Computed values

B2PN (Cm) / LDA (remark: doubtful: it includes the strain energy of another functional's geometry) / BN–BP mixing energy (P63mc endmembers as reference) 396.8 meV atom⁻¹